Simulation summary

Si (Fd-3m), recoiling Si atom, bonded to 4 Si, 144-atom cell at 0 K, kicked about 3° off [111], 3° from pointing at a bonded neighbour, on a line that passes 0.1 Å from the Si atom 2.4 Å ahead by r²SCAN molecular dynamics (remark: not checked against measurements; may be too low, as the damage wasn't relaxed; from the kinematics of one head-on collision with a free atom) -> minimum xenon ion kinetic energy to reach the recoil threshold for any stable defect 21.5 eV, E_min of electrons to transfer Ed (any surviving defect) 141 keV
C (No. 227), carbon recoil atom, primary knock-on atom with 4 bonds to carbon, 0 K simulation cell of 184 atoms, launched roughly 3° off [-1-1-1] and 69° from head-on toward a bonded neighbor, launch line passing 0.2 Å from the carbon atom 4.6 Å ahead by r²SCAN molecular dynamics (remark: not checked against measurements; from the kinematics of one head-on collision with a free atom) -> minimum xenon ion kinetic energy to reach the recoil threshold for any stable defect 101 eV, E_min of electrons to transfer Ed (any surviving defect) 149 keV